Computed values

MoRhIr₂ (space group Amm2) by r2SCAN => CIE L* 84, a* 0.00, CIELAB b* -2, CIELAB chroma C* 2
LaCu₄Al₆ (space group P6̄m2) by r2SCAN => CIE L* 85, a* -1, CIELAB b* 4, CIELAB chroma C* 4
Mo₂RhIr₅ (space group Amm2) by r2SCAN => CIE L* 83, a* 0.00, CIELAB b* -2, CIELAB chroma C* 2
Sr3Au4Al4 (space group I-43m) by r2SCAN => CIE L* 80, a* 2, CIELAB b* 1, CIELAB chroma C* 2
Sr₂Cu₃AgSn₄ (space group P4̄m2) by r2SCAN => CIE L* 74, a* 15, CIELAB b* 9, CIELAB chroma C* 18
ScPt₃Ga₂ (space group P6₃/mmc) by r2SCAN => CIE L* 69, a* 8, CIELAB b* -3, CIELAB chroma C* 9
Ru₂AlAs (space group P4/mmm) by r2SCAN => CIE L* 77, a* 0.00, CIELAB b* -5, CIELAB chroma C* 5
Ba₅P₅I₃ (space group C2/m) by r2SCAN+rVV10 => CIE L* 53, a* 2, CIELAB b* -6, CIELAB chroma C* 6
TaFeRu2 (space group P4/mmm) by r2SCAN => CIE L* 82, a* -1, CIELAB b* 2, CIELAB chroma C* 2
Mg2PdZn2 (space group C2/c) by r2SCAN => CIE L* 86, a* 4, CIELAB b* 2, CIELAB chroma C* 4
Nb4GeC3 (space group P63/mmc) by r2SCAN => CIE L* 81, a* -1, CIELAB b* 4, CIELAB chroma C* 4
RuRh₂Zn (space group P4/mmm) by r2SCAN => CIE L* 87, a* 0.00, CIELAB b* -1, CIELAB chroma C* 1
Ba₂RhPt₃Bi₄ (space group P4̄m2) by r2SCAN+rVV10 => CIE L* 72, a* 3, CIELAB b* 6, CIELAB chroma C* 7
TaNb₁₄Pd (space group Cmmm) by r2SCAN => CIE L* 83, a* 2, CIELAB b* 6, CIELAB chroma C* 6
Sc₂MgIn₃ (space group Cmmm) by r2SCAN => CIE L* 80, a* -2, CIELAB b* 2, CIELAB chroma C* 3
La₃Rh₂ (space group R3̄c) by r2SCAN => CIE L* 75, a* 0.00, CIELAB b* 1, CIELAB chroma C* 1